Calculated properties

[transition-state theory on optB88-vdW//r2SCAN+rVV10] native oxide of Co metal (wurtzite CoO(0001) model, 5.7 bridging OH groups per nm²), reaction HfCp(NMe2)3 → Hf(C5H5)(NMe2)2* + NMe2* (HfCp(NMe2)3 = (cyclopentadienyl)tris(dimethylamido)hafnium), lateral cell area 1.40 nm², under 10 Pa of gas (remark: r2SCAN+rVV10 missed its lab check on sticking probabilities; a lower path may exist; includes a rearrangement of the surface; the product can fall back, so it assumes a further step that takes 1 s; this method nearly closes the oxide's gap; with estimated vibrations): log10 of the net rate per site in s⁻¹, ignoring competing reactions (150 °C) = 2.8, log10 of the net rate per site in s⁻¹, ignoring competing reactions (250 °C) = -1.4, log10 of the net rate per site in s⁻¹, ignoring competing reactions (350 °C) = -4.3, log10 of the net rate per site in s⁻¹, ignoring competing reactions (450 °C) = -6.4
[transition-state theory on optB88-vdW//r2SCAN+rVV10] bare W2N(001) with the tetragonal β-Mo2N structure, reaction HfCl4 → HfCl3* + Cl* at a full inhibitor layer of (dimethylamino)trimethylsilane (bound by SiMe3(NMe2) → SiC5H14N* + ½ H2; 2.0 per nm²), less one molecule per cell,, lateral cell area 1.46 nm², under 10 Pa of gas (remark: not checked against measurements; its electronic state is in doubt; the product can fall back, so it assumes a further step that takes 1 s; the slab has a lower form; with estimated vibrations): log10 of the net rate per site in s⁻¹, ignoring competing reactions (150 °C) = -2.8, log10 of the net rate per site in s⁻¹, ignoring competing reactions (250 °C) = -2.2, log10 of the net rate per site in s⁻¹, ignoring competing reactions (350 °C) = -1.7
[transition-state theory on rev-vdW-DF2//r2SCAN+rVV10] clean W(110), reaction HfCl4 → HfCl3* + Cl* at a full inhibitor layer of butanethiol (bound by BuSH → C4H9S* + ½ H2; 6.1 per nm²), less one molecule per cell,, lateral cell area 1.48 nm², under 10 Pa of gas (remark: not checked against measurements; from a constrained structure, not a true saddle; the inhibitors move aside, over an unknown barrier; the product can fall back, so it assumes a further step that takes 1 s; the reference layer relaxed to a lower form; the top may be a constrained point on the way into the layer; the top of the way in, as none of the reaction's own was located; with estimated vibrations): log10 of the net rate per site in s⁻¹, ignoring competing reactions (150 °C) = -11.0, log10 of the net rate per site in s⁻¹, ignoring competing reactions (250 °C) = -9.2, log10 of the net rate per site in s⁻¹, ignoring competing reactions (350 °C) = -9.5
[transition-state theory on optB88-vdW//r2SCAN+rVV10] clean Cu(110), reaction MoO2Cl2 → MoO2Cl* + Cl* at a full inhibitor layer of (dimethylamino)trimethylsilane (bound by SiMe3(NMe2) → SiC5H14N* + ½ H2; 1.9 per nm²), less one molecule per cell,, lateral cell area 1.08 nm², under 10 Pa of gas (remark: not checked against measurements; an upper limit; with estimated vibrations): log10 of the net rate per site in s⁻¹, ignoring competing reactions (250 °C) = 4.2, log10 of the net rate per site in s⁻¹, ignoring competing reactions (400 °C) = 3.6, log10 of the net rate per site in s⁻¹, ignoring competing reactions (550 °C) = 0.6
[transition-state theory on rev-vdW-DF2//r2SCAN+rVV10] clean Ru(0001), reaction Hf(NMe2)4 → C8H23HfN4* + H* (by C-H scission; Hf(NMe2)4 = tetrakis(dimethylamido)hafnium) at a full inhibitor layer of 1,3-diisopropylimidazol-2-ylidene (bound by IiPr → C9H15N2* + ½ H2; 1.9 per nm²), less one molecule per cell,, lateral cell area 1.57 nm², under 10 Pa of gas (remark: not checked against measurements; assumes that the H is carried off; from a constrained structure, not a true saddle; the top may be a constrained point on the way into the layer; with estimated vibrations): log10 of the net rate per site in s⁻¹, ignoring competing reactions (150 °C) = 1.1, log10 of the net rate per site in s⁻¹, ignoring competing reactions (250 °C) = -0.3, log10 of the net rate per site in s⁻¹, ignoring competing reactions (350 °C) = -1.2
[transition-state theory on ωB97M-V//r2SCAN+rVV10] hydroxylated monoclinic ZrO2(-111), with 4.5 bridging OH per nm², reaction O-H* + Ru(EtCp)(dmpd) → O-Ru(EtCp)* + Hdmpd (Ru(EtCp)(dmpd) = (2,4-dimethylpentadienyl)(ethylcyclopentadienyl)ruthenium), 1.33 nm² cell, gas at 10 Pa (remark: r2SCAN+rVV10 missed its lab check on sticking probabilities): log10 of the net rate per site in s⁻¹, ignoring competing reactions (150 °C) = -6.4, log10 of the net rate per site in s⁻¹, ignoring competing reactions (250 °C) = -5.2, log10 of the net rate per site in s⁻¹, ignoring competing reactions (350 °C) = -4.3, log10 of the net rate per site in s⁻¹, ignoring competing reactions (450 °C) = -3.7
[transition-state theory on rev-vdW-DF2//r2SCAN+rVV10] aminated monoclinic HfO2(001), with 3.8 bridging NH2 and 3.8 bridging OH per nm², reaction C4H9S* → C4H8 + S* + H* at a full inhibitor layer of butanethiol (bound by BuSH + NH2* → C4H9S* + NH3; 3.8 per nm²), 1.06 nm² cell (remark: r2SCAN+rVV10 missed its lab check on layers' densities and losses; a higher saddle may lie on the way; other bonds change too; the slab has a lower form; with estimated vibrations): log10 of the net rate per site in s⁻¹, ignoring competing reactions (150 °C) = -18.9, log10 of the net rate per site in s⁻¹, ignoring competing reactions (250 °C) = -12.7, log10 of the net rate per site in s⁻¹, ignoring competing reactions (350 °C) = -8.4, log10 of the net rate per site in s⁻¹, ignoring competing reactions (450 °C) = -5.4
[transition-state theory on optB88-vdW//r2SCAN+rVV10] amorphous Si3N4 with 4.3 NH2 and 4.3 NH per nm², reaction N-H* + Hf(NMe2)4 → N-Hf(NMe2)3* + HNMe2 (Hf(NMe2)4 = tetrakis(dimethylamido)hafnium) at a full inhibitor layer of benzoic acid (bound by PhCOOH + NH2* → C7H5O2* + NH3; 4.3 per nm²), less one molecule per cell,, 1.16 nm² cell, gas at 10 Pa (remark: not checked against measurements; a higher saddle may lie on the way; its edge-sharing tetrahedra may be unusually reactive; one patch of a glass that a learned potential made; the slab has a lower form; with estimated vibrations): log10 of the net rate per site in s⁻¹, ignoring competing reactions (150 °C) = -41.8, log10 of the net rate per site in s⁻¹, ignoring competing reactions (250 °C) = -35.1, log10 of the net rate per site in s⁻¹, ignoring competing reactions (350 °C) = -30.5
[transition-state theory on rev-vdW-DF2//r2SCAN+rVV10] TiN (100), bare, reaction RuCpEt(CO)2 → RuC9H10O2* (in which its C bonds to the surface's N; RuCpEt(CO)2 = dicarbonyl(cyclopentadienyl)(ethyl)ruthenium), lateral cell area 1.16 nm², under 10 Pa of gas (remark: this method missed its lab check on sticking probabilities; the product can fall back, so it assumes a further step that takes 1 s; the saddle may be that of another motion): log10 of the net rate per site in s⁻¹, ignoring competing reactions (150 °C) = -4.4, log10 of the net rate per site in s⁻¹, ignoring competing reactions (250 °C) = -6.6, log10 of the net rate per site in s⁻¹, ignoring competing reactions (350 °C) = -8.1, log10 of the net rate per site in s⁻¹, ignoring competing reactions (450 °C) = -9.2
[transition-state theory on rev-vdW-DF2//r2SCAN+rVV10] amorphous SiO2 with 4.1 OH per nm², reaction O-[C3H9Si]* + Cu(dmap)2 → O-Cu(dmap)* + [C3H9Si]dmap (Cu(dmap)2 = bis(1-dimethylamino-2-propoxo)copper) at a full inhibitor layer of (dimethylamino)trimethylsilane (bound by SiMe3(NMe2) + H* → SiC3H9* + C2H7N; 2.8 per nm²), 1.45 nm² cell, gas at 10 Pa (remark: not checked against measurements; an unconfirmed saddle; crowded by its periodic images; one patch of a glass that a learned potential made; the slab has a lower form; with estimated vibrations): log10 of the net rate per site in s⁻¹, ignoring competing reactions (150 °C) = -29.5, log10 of the net rate per site in s⁻¹, ignoring competing reactions (250 °C) = -24.9, log10 of the net rate per site in s⁻¹, ignoring competing reactions (350 °C) = -21.7
[transition-state theory on r2SCAN+rVV10] dimerized Ge(100)-(2×1) surface saturated with one H atom per dimer atom, reaction MoF6 → MoF5* + F*, lateral cell area 1.28 nm², under 10 Pa of gas (remark: this method missed its lab check on sticking probabilities; a structure isn't fully relaxed; an electron probably moves on adsorption; its electronic state is in doubt; the product can fall back, so it assumes a further step that takes 1 s; with estimated vibrations): log10 of the net rate per site in s⁻¹, ignoring competing reactions (150 °C) = -21.2, log10 of the net rate per site in s⁻¹, ignoring competing reactions (250 °C) = -19.5, log10 of the net rate per site in s⁻¹, ignoring competing reactions (350 °C) = -18.3, log10 of the net rate per site in s⁻¹, ignoring competing reactions (450 °C) = -17.5
[transition-state theory on r2SCAN+rVV10] bare TiSi2 (C54) (001), reaction Ru(EtCp)(dmpd) → C14H19Ru* + H* (by C-H scission; Ru(EtCp)(dmpd) = (2,4-dimethylpentadienyl)(ethylcyclopentadienyl)ruthenium), lateral cell area 1.57 nm², under 10 Pa of gas (remark: this method missed its lab check on sticking probabilities; a higher saddle may lie on the way; other bonds change too; the adsorbed molecule has a nearly broken bond; the slab has a lower form; with estimated vibrations): log10 of the net rate per site in s⁻¹, ignoring competing reactions (150 °C) = 3.5, log10 of the net rate per site in s⁻¹, ignoring competing reactions (250 °C) = 4.1, log10 of the net rate per site in s⁻¹, ignoring competing reactions (350 °C) = 4.1, log10 of the net rate per site in s⁻¹, ignoring competing reactions (450 °C) = 4.1